Calculated properties

RhRbSe2 in R3m, rhombohedral was studied in PBEsol+DMFT, where its calculated E_gap equals 1.21 eV.
Within GGA-PBEsol, Ag5ScSi in P4/mmm, tetragonal is found to have a lowest zone-center optical phonon frequency (negative if imaginary) of 78.74 1/cm, a ρph(300 K) in the ab plane of 17.07 uOhm cm, a phonon-limited resistivity along the c axis at 300 K of 20.30 uOhm cm, a λep of 0.424 and a 300 K electron mean free path of 6.627 nm.
Within GGA-PBEsol, InHf4 in Immm, orthorhombic is found to have a volume of 21.6 Å^3/atom.
Within r²SCAN, MoCr2Nb2Ta in Cmmm, orthorhombic (-1.2% biaxial strain in the (010) plane) (remark: without LO-TO splitting) is found to have a highest Γ-point phonon frequency of 272 1/cm.
Within GFN1-xTB (tight binding), Sn5Ge2Si3 in R3m is found to have a volume of 27.6 Å^3/atom.
InLuF4 in C2/c, monoclinic was studied in r²SCAN (remark: without LO-TO splitting), where its highest Γ-point phonon frequency equals 550 1/cm.
CdLi2I4 in I-42m, tetragonal was studied in PET-OMat-S (machine-learned potential), where its volume equals 39.0 Å^3/atom.
InGa5NPBi4 in Pmm2, orthorhombic (on the lattice of InGa5NPSb4) was studied in optB88-vdW, where its DOS within ~0.4 eV of EF equals 0.126 states/eV per atom.
Within GGA-PBEsol, LiGeN in P63mc, hexagonal is found to have an E_f of -0.41 eV/atom.
Within optB88-vdW, Y4CNO2 in I4/mmm, tetragonal (remark: doubtful: it includes the strain energy of another functional's geometry) is found to have an E_f of -2.36 eV/atom.
Within EAM (force field), ZrNi6Al in P4/mmm (+1.5% biaxial strain in the (110) plane) (remark: without LO-TO splitting) is found to have a highest Γ-point phonon frequency of 323 1/cm.
CeAu2Al in Fm-3m was studied in WC, where its net spin moment equals 0.10 μ_B/atom.
Within r²SCAN, ordered In0.4Ga0.2Al0.4N in R3m, rhombohedral (+2% uniaxial strain along [1-100], other dimensions held) (remark: doubtful) is found to have a direction-averaged optical dielectric constant of 5.834 and a mean long-wavelength refractive index of 2.415.
Ru2LaAgGe2 in P4mm, tetragonal was studied in r²SCAN, where its volume equals 19.4 Å^3/atom.
Within PET-OMat-S (machine-learned potential), Ba2Fe2OS2F2 in I4/mmm is found to have a lowest zone-center optical phonon frequency (negative if imaginary) of 70.49 1/cm.
Within r²SCAN, OsYNaH6 in F-43m, cubic (at 8 GPa) is found to have a volume of 8.8 Å^3/atom.
Al4PtCo3 in R3, rhombohedral was studied in TM, where its DOS within ~0.4 eV of EF equals 0.612 states/eV per atom, its spin polarization near the Fermi level equals -13.09 % and its largest on-site spin moment equals 0.696 Bohr magnetons.
Within PBEsol+DMFT, VGeBi in I4mm, tetragonal is found to have a largest screened d-shell local moment in the paramagnetic phase of 0.725 Bohr magnetons, a max. instantaneous d moment of 2.083 Bohr magnetons and a quasiparticle mass renormalization of 1.642.
Within r²SCAN, Ba4Li3AgAs4 in Imm2 is found to have a lowest zone-center optical phonon frequency (negative if imaginary) of 64.31 1/cm.
ordered RbCd0.5Zn0.5F3 in Fm-3m, cubic was studied in MS2 (remark: doubtful), where its mh* (harmonic average over directions) equals 1.039 m0.
Within HSE06, LiMgCuSn in F-43m is found to have an E_f of -0.27 eV/atom.
Within LDA, Al2BAs3 in P3m1, trigonal (+1% uniaxial strain along [0001]) is found to have a volume of 19.4 Å^3/atom.
Within r²SCAN, CdSrCs2Cl6 in Fm-3m, cubic (-1.6% biaxial strain in the (110) plane) is found to have a mass per unit volume of 3.532 g/cc, an average nearest-neighbor distance of 2.861 Å, a smallest first-neighbour distance of cesium of 3.797 Å, a distance from Cs to its farthest first-shell neighbor of 3.917 Å and a strain along the (110) plane normal of 1.503 %.
PdO2F in C2221, orthorhombic was studied in GGA-PBEsol (remark: without LO-TO splitting), where its highest Γ-point phonon frequency equals 1061 1/cm.
InNi2Zn in Pmm2, orthorhombic (on the lattice of ZnPt2In) was studied in HSEsol, where its lowest zone-center optical phonon frequency (negative if imaginary) equals 42.03 1/cm.
Within PBEsol+DMFT, Ga4Mn in Pnnm, orthorhombic (remark: not the ground state) is found to have a largest screened d-shell local moment in the paramagnetic phase of 3.264 Bohr magnetons and a max. instantaneous d moment of 3.469 Bohr magnetons.
ZnPt2ScLa in I-4m2, tetragonal (+3% biaxial strain in the (001) plane, other dimensions held) was studied in HSEsol, where its calculated E_gap equals 0.00 eV.
Within HSE06, Mo2WTaP4 in Pmm2, orthorhombic (remark: doubtful: it includes the strain energy of another functional's geometry) is found to have an E_f of -0.74 eV/atom.
Within PET-OMat-S (machine-learned potential), PtMo5 in Cmmm, orthorhombic (remark: without LO-TO splitting) is found to have a highest Γ-point phonon frequency of 228 1/cm.
Al3B2NAs4 in R3m, rhombohedral was studied in MACE-MPA-0 (machine-learned potential), where its volume equals 16.7 Å^3/atom.
Within HSE06, Cu2GeS2Se in Imm2, orthorhombic (+0.5% biaxial strain in the (001) plane) (remark: doubtful) is found to have a calculated Eg (direct) of 0.722 eV.
Within HSE06, Ga7PSb6 in I-4m2, tetragonal is found to have a calculated E_gap of 0.72 eV.